Simulation summary

[PET-OMat-S (machine-learned potential)] CoNi₃GeSi₃ (Pm): formation energy = -0.43 eV/atom
[PBE] AlIn2P2As (Cm): formation energy = -0.34 eV/atom
[MACE-MPA-0 (machine-learned potential)] SnGe₃O₈ (Pmmm): formation energy = -1.74 eV/atom
[PBEsol] SiGe2N4 (I-42d): formation energy = -0.45 eV/atom
[PW91] Ti₂NiSn (Ama2) (remark: doubtful: it includes the strain energy of another functional's geometry): formation energy = -0.24 eV/atom
[AM05] HgZnS₂ (R3m): formation energy = -0.47 eV/atom
[vdW-DF2] WMoSe₃Te (C2/m), 2D sheet, 1L (remark: doubtful: it includes the strain energy of another functional's geometry): formation energy = -0.16 eV/atom
[revPBE] NaLiTaNbO₆ (R3) (remark: doubtful: it includes the strain energy of another functional's geometry): formation energy = -2.63 eV/atom
[PET-MAD-S 1.6 (machine-learned potential)] TaNbP₂ (Imm2): formation energy = -1.06 eV/atom
[r²SCAN] alpha-Ga₂O₃ (remark: doubtful: it includes the strain energy of another functional's geometry): formation energy = -2.10 eV/atom; vs experiment: Ga2O3 (C2/m): formation enthalpy -259.9 kcal/mol, or -2.254 eV/atom (298 K)
[PBE] NiCoSi₄ (R3̄m): formation energy = -0.44 eV/atom
[PBE] HfTiSi4 (F222) (remark: doubtful: it includes the strain energy of another functional's geometry): formation energy = -0.50 eV/atom